Computed values

| Compound | Symmetry | Case | Functional | Remark | Result | experiment |
|---|---|---|---|---|---|---|
| Sc5In | P-62m, hexagonal | - | optB86b-vdW | - | density of electronic states g(E) within roughly 0.2 eV on either side of the Fermi level 1.842 states/eV per atom | - |
| AgPtCu4 | F-43m, cubic | - | r²SCAN | - | formation enthalpy 0.00 eV/atom | - |
| ordered Cs0.4Li0.6At | C2/m, monoclinic | +2.4% (100) biaxial strain | PET-MAD-S 1.6 (machine-learned potential) | doubtful: it relaxed to a cell whose proportions differ from the given one's by over 8% | lowest optical-branch frequency at the BZ center (negative for an imaginary mode) 17.71 1/cm | - |
| ZnTe (zinc telluride) | P42/mnm, tetragonal | - | B3PW91 | - | calculated bandgap energy 2.58 eV | ZnTe (F-43m): band gap = 2.28 eV (298 K) |